Crystal  Symmetry  Case  Method  Remark  Result
wurtzite AlN co-doped with Ca (16.7% of cation sites) and Hf (16.7% of cation sites)  -  (0001) film at -3% biaxial strain, one quasi-random Al32Ca8Hf8N48 cell  r2SCAN+rVV10  not checked against measurements  open-circuit longitudinal sound velocity along the c axis 7.87 km/s
Si(100)-(2×1) with two H per dimer, one on each dimer atom  -  SiH4 adsorbed, 1.18 nm² cell  transition-state theory on optB88-vdW//r2SCAN+rVV10  not checked against measurements  decadic logarithm of the molecular desorption rate constant in s⁻¹ at 150 °C 11.9; decadic logarithm of the molecular desorption rate constant in s⁻¹ at 250 °C 12.3; decadic logarithm of the molecular desorption rate constant in s⁻¹ at 350 °C 12.6; decadic logarithm of the molecular desorption rate constant in s⁻¹ at 450 °C 12.7
monoclinic HfO2  P2_1/c, no. 14  Li at the Hf position (LiHf), in its lowest form at each charge  DFT-r2SCAN  not checked against measurements  relaxation volume in charge state -1 with the Fermi level at the valence band maximum 2.7 Å3; relaxation volume ΔV_rel of the -1 charge state, Fermi energy at the conduction band edge 1.8 Å3; dE_f/dε_∥ ((001) biaxial strain, tension positive, charge state -1, E_F = E_VBM) -19 meV/%; formation energy change per unit tensile strain under [100] uniaxial stress, q = -1, E_F at the valence band maximum -93 meV/%
polar orthorhombic (Pca21) Hf0.5Zr0.5O2 with Gd on 6.25% of the cation sites and compensating vacancies on 1.56% of the O sites  -  clamped to the polar phase's (111) plane at +3% biaxial strain, in its own lowest orientation, one quasi-random Hf15Zr15Gd2O63 cell  DFT (LDA)  not checked against measurements  shortest edge length of the pseudo-cubic unit cell 5.082 Å; intermediate pseudo-cubic cell parameter 5.091 Å; longest pseudocubic lattice constant 5.266 Å